Calculated properties

crystal & system & method & remark & result \\
\hline
amorphous InGaZnO4 (cooled at 3 K/ps) & In atom (neighbours O at 2.16, 2.20, 2.22, 2.23, 2.39 and 2.42 Å; nearest metal Ga at 3.15 Å; 2.05 Å from the defect) at an O vacancy (charge +1; the missing O was bonded to 1 In, 1 Ga and 1 Zn; nearest metals Ga at 1.9 Å, In at 2.1 Å, Zn at 2.2 Å, Ga at 3.6 Å and Ga at 3.7 Å) & LAK on r2SCAN geometries & not checked against measurements; a learned potential made the glass; the isotropic part lacks core polarization; this form is never the stable one in HSE06 & Fermi contact term for ¹¹⁵In 198 MHz; A_min(¹¹⁵In) (hyperfine principal value of smallest magnitude) 188 MHz; principal value of A(¹¹⁵In) with the second-largest magnitude 188 MHz; ¹¹⁵In HFCC (largest-magnitude principal component) 219 MHz \\
Ge(110) with adsorbed H covering the rest of the surface & band of the Si-H stretch of SiH bonded to two Cl and Ge (one mode per cell) at the reacting site after the step SiH2Cl2(g) → SiHCl2* + H* (at two bonded surface atoms (bare Ge and bare Ge)), simulation cell of 1.4 nm² & rev-vdW-DF2 & not checked against measurements; the product may have lower forms & infrared band strength per cell for out-of-plane polarisation 0.2 km/mol \\
gas-phase reaction MoOCl4 + cyclo[OSiH2OSiH2] → MoO(OSiH2OSiH2Cl)Cl3 & second reactant: a molecular model of a siloxane ring of two Si; surface modeled: silica & ωB97X-D3(BJ) & - & molar activation entropy from infinitely separated reactants along the singlet reaction path at 1 bar and 298 K -166.8 J/(mol K); ZPE(TS) − ΣZPE(isolated reactants) for the singlet path 3.3 kJ mol⁻¹ \\
W (110), bare & HfI4 adsorbed on a full inhibitor layer of butylphosphonic acid (bound by BuPO3H2 → PC4H10O3* + ½ H2; 5.4 per nm²), less one molecule per cell,, supercell area of 1.48 nm² & r2SCAN+rVV10 & not checked against measurements; the reference layer relaxed to a lower form & molecular E_ads, negative for exothermic adsorption -0.62 eV \\